Calculated properties

Formula & Space group & Method & Result \\
\hline
InB2N3 & P3m1 & DFT (PBEsol) & shear modulus (Hill average) 112.8 GPa; Young's modulus (Hill average) 290.8 GPa; elastic constant C11 334.6 GPa; elastic constant C12 148.0 GPa; elastic constant C13 128.4 GPa; elastic constant C33 673.3 GPa \\
VNIBr$_{3}$ & #2 & rVV10 & shear modulus (Hill average) 5.15 GPa; Young's modulus (Hill average) 13.99 GPa; Poisson's ratio (Hill average) 0.358 \\
Sc$_{4}$ZrCu & #123 & SevenNet-l3i5 (machine-learned potential) & shear modulus (Hill average) 23.02 GPa; Young's modulus (Hill average) 62.48 GPa; elastic constant C11 111.7 GPa; elastic constant C12 51.35 GPa; elastic constant C13 62.24 GPa; elastic constant C33 83.71 GPa \\
LuRhH$_{6}$ & #166 & SevenNet-0 (machine-learned potential) & shear modulus (Hill average) 24.83 GPa; Young's modulus (Hill average) 68.17 GPa; elastic constant C11 118.5 GPa; elastic constant C12 69.53 GPa; elastic constant C13 64.53 GPa; elastic constant C33 182.7 GPa \\
Sr2Mg3AsP7 & Cm & PET-OMAD-S (machine-learned potential) & shear modulus (Hill average) 36.57 GPa; Young's modulus (Hill average) 90.12 GPa; highest zone-centre vibration of the computed cell 485.9 cm⁻¹; energy of mixing from Sr5AsP7 and Mg5AsP7 in the Cm structure 4.43 meV/atom; Poisson's ratio (Hill average) 0.232; longitudinal speed of sound in a polycrystal 5.632 km/s \\
In$_{3}$GaTeSe$_{3}$ & #6 & PET-MAD-S 1.6 (machine-learned potential) & shear modulus (Hill average) 17.57 GPa; Young's modulus (Hill average) 43.07 GPa; highest zone-centre vibration of the computed cell 244.6 cm⁻¹; Poisson's ratio (Hill average) 0.226; longitudinal speed of sound in a polycrystal 2.934 km/s; transverse speed of sound in a polycrystal 1.746 km/s \\
Ag$_{3}$Ga & #187 & PET-OMAD-S (machine-learned potential) & shear modulus (Hill average) 22.12 GPa; Young's modulus (Hill average) 61.90 GPa; elastic constant C11 130.1 GPa; elastic constant C12 96.62 GPa; elastic constant C13 81.23 GPa; elastic constant C33 144.0 GPa \\
Ag$_{2}$PbSnCl$_{6}$ & #146 & DFT (PBEsol) & shear modulus (Hill average) 3.89 GPa; Young's modulus (Hill average) 11.17 GPa; elastic constant C11 39.25 GPa; elastic constant C12 33.91 GPa; elastic constant C13 25.36 GPa; elastic constant C33 27.96 GPa \\